Compound & Space group & System & Functional & Remark & Result \\
\hline
Ti$_2$NbCo$_6$Ni$_3$ intermetallic & R3m, rhombohedral & - & MS-PBEl & - & density of states within about 0.4 eV of the Fermi energy 0.865 states/eV per atom \\
In (indium) & R$\bar{3}$m, rhombohedral & - & TASK & - & density of states within about 0.4 eV of the Fermi energy 0.344 states/eV per atom \\
BaIrAlO6 & P-31m & - & DFT-PBEsol & - & density of states within about 0.4 eV of the Fermi energy 0.789 states/eV per atom; spin polarisation near the Fermi level -0.16 %; largest local spin magnetic moment μ$_{spin}$ 0.097 μB; energy relative to the P312 ordering 205.7 meV/atom \\
GeSi$_3$C$_3$ & R3m, rhombohedral & - & DFT-r2SCAN & - & density of states within about 0.4 eV of the Fermi energy 0.162 states/eV per atom \\
In5C3As & P63mc & - & revTPSS & - & density of states within about 0.4 eV of the Fermi energy 0.136 states/eV per atom \\
MnCu$_2$SbS$_4$ & Fmm2, orthorhombic & moments aligned ↑↑↓ & DFT-PBEsol & - & density of states within about 0.4 eV of the Fermi energy 0.415 states/eV per atom; spin polarisation near the Fermi level 15.04 %; largest local spin magnetic moment μ$_{spin}$ 3.633 μB \\
TaSn3Se8 & P-3m1 & - & vdW-DF-cx & - & density of states within about 0.4 eV of the Fermi energy 0.225 states/eV per atom \\
ordered La$_4$PtSeTe$_{0.5}$S$_{1.5}$ & C2/m, monoclinic & -1.5% (100) biaxial strain & MVS & - & density of states within about 0.4 eV of the Fermi energy 0.594 states/eV per atom \\
Sn4Zn2S3Se3 & C2/m & - & LAK & - & density of states within about 0.4 eV of the Fermi energy 0.070 states/eV per atom \\
lanthanum chromium nitride (La$_3$Cr$_2$N$_6$) & I4/mmm, tetragonal & FM & DFT-PBEsol & - & density of states within about 0.4 eV of the Fermi energy 0.569 states/eV per atom; spin polarisation near the Fermi level 27.91 %; largest local spin magnetic moment μ$_{spin}$ 0.441 μB \\
Nb2MoWS6Se2 & P1 & -3% biaxial strain in the (001) plane & HSE06+D3(BJ) & doubtful: the cells may differ in a second way, such as a distortion that only some of them made, so their differences needn't come from the stated change & density of states within about 0.4 eV of the Fermi energy 0.308 states/eV per atom \\
tungsten aluminum oxide (WAlO$_4$) & Immm, orthorhombic & - & DFT-PBEsol & - & density of states within about 0.4 eV of the Fermi energy 0.347 states/eV per atom; energy relative to the Cmmm ordering 90.15 meV/atom \\